Calculated properties

Crystal, Space group, Case, Method, Calculated band gap [eV]
RbCs2AsF6, "Fm-3m, no. 225", "+1.6% uniaxial strain along [110], other dimensions held", HSE06, 5.72
CrCu2S4, "P-42m, no. 111", -2% biaxial strain in the (001) plane, HSE06, 1.10
SrSeS, "Cmcm, no. 63", -, LDA, 0.53
Ag2Mg3Sr, "P6/mmm, no. 191", -, TPSS, 0.00
AlIrCoTa, "Pmmm, no. 47", on the lattice of TaRuIrAl, HSEsol, 0.00
NiC2N2SeS, Cm, -, r2SCANh, 2.13
Zr2AgAl, P4/mmm, -, AM05, 0.00
PdSr2O4, "Cmmm, no. 65", -, HSE06, 2.45